{"formula": "Ti4Co5Ni", "sg": "P4/mmm", "xc": "GGA-PBEsol", "remark": "doubtful", "magnetization M [μB per atom]": 0.36}
{"formula": "CaZrCd4Sb4", "sg": "P2/m, no. 10", "case": "ε_biax = -0.5% in the (001) plane", "xc": "GGA-PBEsol", "unit-cell edge length a [Å]": 6.964, "lattice parameter b [Å]": 5.032, "unit-cell edge length c [Å]": 7.495, "crystal density [g/cm^3]": 6.755, "mean NN distance [Å]": 2.918, "shortest center-to-vertex distance in the Cd coordination polyhedron [Å]": 2.871}
{"formula": "tungsten(IV) sulfide", "case": "2D sheet", "xc": "GGA-PBEsol", "unit-cell edge length a [Å]": 3.146, "mean NN distance [Å]": 2.400, "vertical height h between the lowest and highest atoms [Å]": 3.137, "shortest center-to-vertex distance in the W coordination polyhedron [Å]": 2.400, "d_max from W to its first coordination shell [Å]": 2.400}
{"formula": "TiMoP", "sg": "Pmn21, no. 31", "case": "ε_biax = -1.2% in the (001) plane", "xc": "GGA-PBEsol", "atomic volume [A^3/atom]": 13.8}
{"formula": "KZnP", "sg": "P63/mmc", "case": "-1% biaxial strain in the (0001) plane", "xc": "r²SCAN", "ΔE vs. the undeformed cell [meV/atom]": 2.918, "average of the two in-plane principal stresses (tension taken as positive) [GPa]": -1.671}
{"formula": "Fe2Pt3PdNi2", "sg": "Pmm2, no. 25", "xc": "TPSS", "magnetization M [μB per atom]": 1.17}
{"formula": "Li3NbO8", "sg": "I-42m, no. 121", "xc": "GGA-PBEsol", "bulk modulus K [GPa]": 56}
{"formula": "fluorite-type PtAl2", "sg": "Fm-3m", "measured": "a = 5.92 Å (cF12), density = 7.963 g/cm³ (X-ray)", "xc": "GGA-PBE", "unit-cell edge length a [Å]": 5.945, "crystal density [g/cm^3]": 7.874, "mean NN distance [Å]": 2.574, "shortest center-to-vertex distance in the Al coordination polyhedron [Å]": 2.574, "d_max from Al to its first coordination shell [Å]": 2.574}
{"formula": "lead monoselenide", "case": "2D sheet", "xc": "WC", "calculated direct gap E_g,dir [eV]": 1.961}
{"formula": "Sc2Ge2Se5", "sg": "P-3m1, no. 164", "xc": "rev-vdW-DF2", "average electron effective mass [mₑ]": 0.24}
{"formula": "GeBi2Se2Te2", "sg": "I-4m2, no. 119", "xc": "DFT-LDA", "ΔH_f [eV atom⁻¹]": -0.11}
{"formula": "wurtzite aluminum monophosphide", "case": "+3% uniaxial deformation along [11-20]", "xc": "PET-OMat-S (machine-learned potential)", "atomic volume [A^3/atom]": 21.2}